| formula | symmetry | system | functional | EA (semi-local DFT) [eV] | semilocal ionisation potential IP = E_vac − EV [eV] |
|---|---|---|---|---|---|
| tetragonal VSbO₅ (201) surface | P4₁2₁2, No. 92 | - | r2SCAN+rVV10 | 5.89 | 8.37 |
| orthorhombic Rb₂CaSnO₄ (100) surface | Pbcn, No. 60 | - | r2SCAN+rVV10 | -1.75 | 1.46 |
| orthorhombic cesium tribromogermanate (101) surface | P2₁2₁2₁, No. 19 | - | r2SCAN+rVV10 | 2.62 | 5.76 |
| Li4CdZnIn4Se4S6 | C2 | (10-1) surface | r2SCAN+rVV10 | 4.15 | 6.40 |